First-principles data

Crystal	Space group	Theory	Result
K3VO3Se	R3c	r2SCAN	electron effective mass 12.00 m_e
Li2CuAsO4	Pmn21	r2SCAN	nearest neighbours (As–O) 1.69 Å; nearest neighbours (Li–O) 1.94 Å; nearest neighbours (Cu–O) 2.00 Å
Rh6IrPd	C2/m	r2SCAN	colour CIELAB (L*) 92; colour CIELAB (a*) 0.00; colour CIELAB (b*) 2; colour CIELAB (C*) 2
C2H3KN8O2	P-1	HSE06	calculated least direct gap 3.69 eV; calculated band gap with spin-orbit coupling 3.69 eV
Sc2CrFeSi2C	#8	r2SCAN	magnetic moment 0.00 μB/atom
Li2Mg3Pt2Ga	#115	r2SCAN	mean Bader basin volume (Li) 3.5 Å³; mean Bader basin volume (Mg) 6.4 Å³; mean Bader basin volume (Pt) 40.1 Å³; mean Bader basin volume (Ga) 18.1 Å³
Y3Mg2Sb3O14	R-3m	r2SCAN	hole mass (in the ab plane) 4.3 m_e; hole mass (along c) 1.0 m_e
Ni3Pt2Au	#123	r2SCAN	sizes of spin moments (with spin-orbit coupling, Pt) 0.37 μB; net spin moment (with spin-orbit coupling) 3.15 μB per formula unit